{"compound": "TaMoCN", "space_group": "P3m1", "method": "DFT (r2SCAN)", "shear modulus [GPa]": 246, "Young's modulus [GPa]": 601}
{"compound": "trigonal Ga3SiAsTeSe2", "space_group": "P3m1, No. 156", "method": "hybrid DFT (HSE06)", "calculated least direct gap [eV]": 1.34}
{"compound": "trigonal barium perrhenate (BaRe2O8)", "space_group": "P31m, No. 157", "method": "G0W0 with spin-orbit coupling", "calculated band gap [eV]": 7.01}
{"compound": "hexagonal GaGeSe", "space_group": "P6_3mc, No. 186", "method": "HSE06 with spin-orbit coupling", "narrowing of HSE06's band gap by spin-orbit coupling [eV]": 0.10}
{"compound": "trigonal GeSiB23As23", "space_group": "P3m1, No. 156", "method": "r2SCAN+rVV10", "density [g/cm³]": 5.16, "energy above competing phases [meV/atom]": 49, "cohesive energy [eV/atom]": 4.75}
{"compound": "CuAs2", "space_group": "P21/c", "system": "temperature: 600, bands: hse06, carriers: electrons, doping: 19", "method": "strained cells' levels (r2SCAN, without spin-orbit coupling)", "electrons' deformation potential [eV]": 2.5}
{"compound": "Y6OsTe2", "space_group": "P-62m", "method": "r2SCAN+rVV10", "density [g/cm³]": 6.73, "energy above competing phases [meV/atom]": -3, "cohesive energy [eV/atom]": 5.20, "states at Fermi level [per eV per atom]": 0.71}
{"compound": "monoclinic SrHfV2O8", "space_group": "P2_1/c, No. 14", "method": "r2SCAN+U", "formation energy [eV/atom]": -2.98}
{"compound": "monoclinic silver diphosphide (AgP2)", "space_group": "P2_1/c, No. 14", "system": "temperature: 600, bands: hse06, carriers: holes, doping: 19", "method": "strained cells' stresses (r2SCAN)", "longitudinal modulus, as AMSET was given it [GPa]": 112}
{"compound": "Zr6TiN6H2", "space_group": "R3m", "method": "DFT (r2SCAN)", "density [g/cm³]": 6.79, "energy above competing phases [meV/atom]": 26, "cohesive energy [eV/atom]": 6.48, "states at Fermi level [per eV per atom]": 0.30}
{"compound": "trigonal AlSi8S", "space_group": "P-3m1, No. 164", "method": "rev-vdW-DF2", "barrier to sliding [meV/Å²]": 2.00, "barrier to sliding, at the harder gap if there are two [meV/Å²]": 2.00}
{"compound": "rhombohedral Rb2Sn2O3", "space_group": "R-3m, No. 166", "method": "r2SCAN+rVV10", "density [g/cm³]": 4.79, "energy above competing phases [meV/atom]": -53, "cohesive energy [eV/atom]": 4.07}
{"compound": "tetragonal SrAu2Sn2(100) slab", "space_group": "P4/nmm, No. 129", "method": "DFT (r2SCAN)", "surface energy [J/m2]": 0.68}
{"compound": "rhombohedral InGeAsS(11-20) slab", "space_group": "R3m, No. 160", "method": "DFT (r2SCAN)", "surface energy [J/m2]": 0.92}
{"compound": "orthorhombic bismuth(III) oxide (Bi2O3)", "space_group": "Pccn, No. 56", "method": "hybrid DFT (HSE06)", "calculated least direct gap [eV]": 3.19, "density [g/cm³]": 8.06, "energy above competing phases [meV/atom]": -47, "expt.": "Bi2O3 (α (bismite), P21/c): density = 9.371 g/cm³ (298 K, X-ray density); Bi2O3 (β, tetragonal, P-421c): band gap = 2.58 eV"}
{"compound": "monoclinic AgCd2InS4", "space_group": "Cm, No. 8", "method": "r2SCAN+rVV10", "lattice thermal conductivity in its best direction at 300 K by the Boltzmann equation in r2SCAN [W/(m K)]": 1.56}